r2SCAN+rVV10 run on a regular As-As bond near the interface of Al2O3 on As-terminated In0.5Ga0.5As(001), 1.2 Å into the In0.5Ga0.5As from interface 1, the upper As-terminated (001) face of In0.5Ga0.5As against Al2O3, total charge 0, reaction: among the atoms of As-As + HF, a step that breaks As-As, Al-O and F-H and forms As-As, As-H, Al-F and Al-F (remark: one path at one site in one model; an end point may not be fully relaxed; not checked against measurements) finished: EFS − E(site⁰) − E(HF, gas) = -1.86 eV
HISS run on regular Si-O bond near the a-HfO2/a-SiO2 interface, 1.3 Å into the amorphous SiO2 from interface 1, total charge 0, reaction: Si-O + HF → Si-F + H-O (remark: one path at one site in one model; an end point may not be fully relaxed; not checked against measurements) finished: EFS − E(site⁰) − E(HF, gas) = 1.28 eV